DFT results

Calculations on Ba2AuP2 in #12 with r2SCAN+rVV10 yield a bulk elastic modulus of 56 GPa.

Calculations on Cs2CeS2Cl2 in I4/mmm with r2SCAN+rVV10 yield an average volume per atom of 35.0 Å³/atom.

With hybrid DFT (HSE06), we obtain for K2SnF4 in #43 a calculated Eg^dir of 4.89 eV, a calculated Eg^SOC of 4.40 eV and a calculated minimum direct band gap with spin-orbit coupling of 4.86 eV.

With DFT (r2SCAN), we obtain for Mg5Zn12Ga2 in #12 an E_form of -0.02 eV/atom.